First-principles data

Crystal	Method	Shortest C–Mo bond length between adsorbate and surface [Å]	Longest intra-adsorbate C-C bond length [Å]
c-C5H6 adsorbate on the (110) facet of Mo	rev-vdW-DF2	2.24	1.52